First-principles data

crystal  symmetry  system  functional  remark  result
single ruthenium adatom on one pseudomorphic layer of Ru on Ir(111)  -  -  transition-state theory on RPBE with r2SCAN+rVV10's prefactor  not checked against measurements; the added element's arrangement is assumed  rate per path of hopping in the easiest direction (25 °C) 5400 s⁻¹; rate per path of hopping in the easiest direction (100 °C) 310000 s⁻¹; rate per path of hopping in the easiest direction (250 °C) 3.2e+07 s⁻¹; rate per path of hopping in the easiest direction (400 °C) 4.2e+08 s⁻¹
IGZO  R3m, #160  Al-on-In substitution  r2SCAN meta-GGA  this charge state isn't settled  distance from the Al atom to its nearest neighbour, O (charge 0) 1.97 Å; displacement of the Al atom from the lattice site (charge 0) 0.02 Å
F-43m GaAs containing 8.1×10²⁰ cm⁻³ of C_As defects (3.7% of As sites)  -  periodic array of neutral dopants, at the undoped r2SCAN lattice, no spin-orbit coupling  r2SCAN meta-GGA  the same calculation in HSE06 missed its lab check  rise of the absorption edge (undoped host with as many holes in rigid bands) 0.471 eV; optical effective mass (undoped host with as many holes in rigid bands) 0.413 m_e; unscreened plasma energy (undoped host with as many holes in rigid bands) 1.65 eV
aqueous-phase ligand exchange equilibrium [Ga(H2O)6]³⁺ + CH4N2S ⇄ [Ga(CH4N2S)(H2O)5]³⁺ + H2O  -  ligand, in any protonation state: thiourea  ωB97M-V/SMD//B3LYP-D4 with no outer waters  this method missed its lab check; the method's mean absolute error on like measurements is 8.1 log units  log10 of the binding constant at 25 °C -1.0; standard Gibbs energy of reaction at 25 °C 5.7 kJ/mol
Al4Ca  I4/mmm, #139  off-center Cl on the Al site, the 4d Al site  LAK + defect scattering theory  not checked against measurements  residual resistivity in the dilute limit (averaged over directions) 45.2 μΩ cm per at.%
gas-phase dissociative ionization e⁻ + GaCl(NEtMe) → GaCl⁺ + NEtMe + 2 e⁻  -  -  r2SCAN-D4//ωB97X-D3(BJ)  not checked against measurements  thermochemical threshold energy at 0 K 10.68 eV
anation of [Al(H2O)6]³⁺ by C3H6NO2⁻ in aqueous medium to yield [Al(C3H7NO2)(OH)(H2O)4]²⁺ and H2O  -  ligand, in any protonation state: L-alaninate  PBE0-D3(BJ)/SMD//B3LYP-D4 with no outer waters  the same calculation in ωB97M-V/SMD missed its lab check; the method's mean absolute error on like measurements is 8.8 log units  log10 of the binding constant at 25 °C 20.3
ordered Hf0.5Zr0.5O2  Pc, #7  C-on-O substitution complexed with H at an interstitial site, polar orthorhombic phase, Hf and Zr in alternate (001) planes, charge 0, spin 1/2, on the O site with 2 Hf and 1 Zr at a mean 2.11 Å, about C1 symmetry, nucleus: O with 2 Zr at 2.03 to 2.14 Å and 1 Hf at 2.18 Å, 2.76 Å from the atom with the most spin  HSE06 hybrid DFT  this charge is never the stable one  isotropic ¹⁷O hyperfine coupling a -13.0 MHz; axial ¹⁷O hyperfine coupling b (A∥ = a + 2b) -6.58 MHz; quadrupole coupling eQVzz/h of ¹⁷O 1.41 MHz; field-gradient asymmetry η 0.89; net spin on the atom (in its Voronoi cell) 0.043 electrons; net s spin on the atom (in its PAW sphere) 0.002 electrons